MnFe4Si3 (Im-3m), double counting: fixed, bands: r2scan, kelvin: 600, wavelength: 5000 by r2SCAN+DMFT at 600 K with a fixed double counting -> energy gap of the paramagnetic phase in the DMFT optical-response calculation 0.0 eV, reflectance at a wavelength of 5000 nm from dynamical mean-field theory 72 %, DMFT absorption coefficient at 5000 nm 15.1 per μm, DMFT optical spectral weight below 0.5 eV relative to band theory 43 %, solar absorptance αs of a planar surface (DMFT) 45.7 %, daylight transmittance of a 10 nm film of the metal from dynamical mean-field theory 19 %
GaFeGe (Fddd, orthorhombic), double counting: fixed, kelvin: 600, wavelength: 633 by r2SCAN+DMFT at 600 K with a fixed double counting -> energy gap of the paramagnetic phase in the DMFT optical-response calculation 0.0 eV, reflectance at a wavelength of 633 nm from dynamical mean-field theory 53 %, DMFT absorption coefficient at 633 nm 56.8 per μm, DMFT optical spectral weight below 0.5 eV relative to band theory 86 %, solar absorptance αs of the smooth metallic surface (DMFT) 44 %, daylight transmittance of a 10 nm film of the metal from dynamical mean-field theory 17 %
Hf2Mn3Ni (R-3m), j: 1.15, double counting: fixed, bands: r2scan, kelvin: 600, wavelength: 5000 by r2SCAN+DMFT at 600 K with J = 1.15 eV and a fixed double counting -> energy gap of the paramagnetic phase in the DMFT optical-response calculation 0.0 eV, reflectance at a wavelength of 5000 nm from dynamical mean-field theory 82 %, DMFT absorption coefficient at 5000 nm 25.6 per μm, DMFT optical spectral weight below 0.5 eV relative to band theory 81 %, solar absorptance αs of the smooth metallic surface (DMFT) 37.7 %, daylight transmittance of a 10 nm film of the metal from dynamical mean-field theory 21 %
B2 CoSc, double counting: fixed, bands: r2scan, kelvin: 600, wavelength: 5000 by r2SCAN+DMFT at 600 K with a fixed double counting -> energy gap of the paramagnetic phase in the DMFT optical-response calculation 0.0 eV, reflectance at a wavelength of 5000 nm from dynamical mean-field theory 88 %, solar absorptance αs of a planar surface (DMFT) 43.7 % [measured: CoSc (CsCl type, Pm-3m): band gap 0 eV (a metal, no gap)]
TaMn3 (P3m1), j: 1.2, double counting: fixed, bands: r2scan, kelvin: 600, wavelength: 5000 by r2SCAN+DMFT at 600 K with J = 1.2 eV and a fixed double counting -> energy gap of the paramagnetic phase in the DMFT optical-response calculation 0.0 eV, reflectance at a wavelength of 5000 nm from dynamical mean-field theory 82 %, DMFT absorption coefficient at 5000 nm 24.9 per μm, DMFT optical spectral weight below 0.5 eV relative to band theory 71 %, solar absorptance αs of the smooth metallic surface (DMFT) 38.2 %, daylight transmittance of a 10 nm film of the metal from dynamical mean-field theory 19 %
Fe₃Ge (Pm3̄m, cubic), double counting: fixed, bands: r2scan, kelvin: 600, wavelength: 5000 by r2SCAN+DMFT at 600 K with a fixed double counting -> energy gap of the paramagnetic phase in the DMFT optical-response calculation 0.0 eV, reflectance at a wavelength of 5000 nm from dynamical mean-field theory 85 %, DMFT absorption coefficient at 5000 nm 30.2 per μm, DMFT optical spectral weight below 0.5 eV relative to band theory 58 %, solar absorptance αs of a planar surface (DMFT) 38.9 %, daylight transmittance of a 10 nm film of the metal from dynamical mean-field theory 22 %
MnCo2Al4 (R-3m), u: 0.1, j: 0.0, double counting: fixed, kelvin: 600, wavelength: 365 by r2SCAN+DMFT at 600 K with U = 0.1 eV, J = 0 eV and a fixed double counting -> energy gap of the paramagnetic phase in the DMFT optical-response calculation 0.0 eV, reflectance at a wavelength of 365 nm from dynamical mean-field theory 35 %, DMFT absorption coefficient at 365 nm 61.9 per μm, DMFT optical spectral weight below 0.5 eV relative to band theory 100 %, solar absorptance αs of the smooth metallic surface (DMFT) 45 %, daylight transmittance of a 10 nm film of the metal from dynamical mean-field theory 36 %
Ti2Mn (Fd-3m), double counting: fixed, bands: r2scan, kelvin: 600, wavelength: 5000 by r2SCAN+DMFT at 600 K with a fixed double counting -> energy gap of the paramagnetic phase in the DMFT optical-response calculation 0.0 eV, reflectance at a wavelength of 5000 nm from dynamical mean-field theory 78 %, DMFT absorption coefficient at 5000 nm 20.0 per μm, DMFT optical spectral weight below 0.5 eV relative to band theory 101 %, solar absorptance αs of a planar surface (DMFT) 36.8 %, daylight transmittance of a 10 nm film of the metal from dynamical mean-field theory 19 %
MnSn₂ (manganese distannide) (I4/mcm, tetragonal), j: 0.2, double counting: fixed, bands: r2scan, kelvin: 600, wavelength: 5000 by r2SCAN+DMFT at 600 K with J = 0.2 eV and a fixed double counting -> energy gap of the paramagnetic phase in the DMFT optical-response calculation 0.0 eV, reflectance at a wavelength of 5000 nm from dynamical mean-field theory 83 %, DMFT absorption coefficient at 5000 nm 27.1 per μm, DMFT optical spectral weight below 0.5 eV relative to band theory 90 %, solar absorptance αs of the smooth metallic surface (DMFT) 39 %, daylight transmittance of a 10 nm film of the metal from dynamical mean-field theory 11 %
VTi₃N₄ (Pm3̄m, cubic), double counting: fixed, bands: r2scan, kelvin: 600, wavelength: 5000 by r2SCAN+DMFT at 600 K with no U on the anions and a fixed double counting -> energy gap of the paramagnetic phase in the DMFT optical-response calculation 0.0 eV, reflectance at a wavelength of 5000 nm from dynamical mean-field theory 94 %, DMFT absorption coefficient at 5000 nm 52.0 per μm, DMFT optical spectral weight below 0.5 eV relative to band theory 70 %, solar absorptance αs of the smooth metallic surface (DMFT) 35.3 %, daylight transmittance of a 10 nm film of the metal from dynamical mean-field theory 57 %
Ti₄MgN₅ (C2/m, monoclinic), double counting: following, bands: r2scan, kelvin: 600, wavelength: 5000 by r2SCAN+DMFT at 600 K with no U on the anions -> energy gap of the paramagnetic phase in the DMFT optical-response calculation 0.0 eV, reflectance at a wavelength of 5000 nm from dynamical mean-field theory 94 %, DMFT absorption coefficient at 5000 nm 44.3 per μm, DMFT optical spectral weight below 0.5 eV relative to band theory 92 %, solar absorptance αs of a planar surface (DMFT) 44.8 %, daylight transmittance of a 10 nm film of the metal from dynamical mean-field theory 75 %
Mn3Fe (Immm), double counting: fixed, bands: r2scan, kelvin: 600, wavelength: 5000 by r2SCAN+DMFT at 600 K with a fixed double counting -> energy gap of the paramagnetic phase in the DMFT optical-response calculation 0.0 eV, reflectance at a wavelength of 5000 nm from dynamical mean-field theory 88 %, DMFT absorption coefficient at 5000 nm 37.4 per μm, DMFT optical spectral weight below 0.5 eV relative to band theory 58 %, solar absorptance αs of a planar surface (DMFT) 28.9 %, daylight transmittance of a 10 nm film of the metal from dynamical mean-field theory 15 %
CoV (Pm3̄m, cubic), double counting: fixed, kelvin: 600, wavelength: 248 by r2SCAN+DMFT at 600 K with a fixed double counting -> energy gap of the paramagnetic phase in the DMFT optical-response calculation 0.0 eV
Mn3FeAl4 (P4/mmm), u: 0.5, j: 0.0, double counting: fixed, kelvin: 600, wavelength: 555 by r2SCAN+DMFT at 600 K with U = 0.5 eV, J = 0 eV and a fixed double counting -> energy gap of the paramagnetic phase in the DMFT optical-response calculation 0.0 eV, reflectance at a wavelength of 555 nm from dynamical mean-field theory 48 %, DMFT absorption coefficient at 555 nm 60.8 per μm, DMFT optical spectral weight below 0.5 eV relative to band theory 94 %, solar absorptance αs of the smooth metallic surface (DMFT) 40 %, daylight transmittance of a 10 nm film of the metal from dynamical mean-field theory 31 %
GaCo₄Tb (Cmmm, orthorhombic), double counting: fixed, bands: r2scan, kelvin: 600, wavelength: 5000 by r2SCAN+DMFT at 600 K with a fixed double counting (remark: 4f levels left out) -> energy gap of the paramagnetic phase in the DMFT optical-response calculation 0.0 eV, reflectance at a wavelength of 5000 nm from dynamical mean-field theory 86 %, DMFT absorption coefficient at 5000 nm 33.3 per μm, DMFT optical spectral weight below 0.5 eV relative to band theory 88 %, solar absorptance αs of a planar surface (DMFT) 35.5 %, daylight transmittance of a 10 nm film of the metal from dynamical mean-field theory 25 %
spinel CoNi₂O₄ (Fd3̄m, cubic), double counting: fixed, bands: pbesol, kelvin: 600, wavelength: 5000 by PBEsol+DMFT at 600 K with no U on the anions and a fixed double counting -> energy gap of the paramagnetic phase in the DMFT optical-response calculation 0.0 eV, reflectance at a wavelength of 5000 nm from dynamical mean-field theory 82 %, DMFT absorption coefficient at 5000 nm 24.6 per μm, DMFT optical spectral weight below 0.5 eV relative to band theory 82 %, solar absorptance αs of the smooth metallic surface (DMFT) 47.3 %, daylight transmittance of a 10 nm film of the metal from dynamical mean-field theory 52 %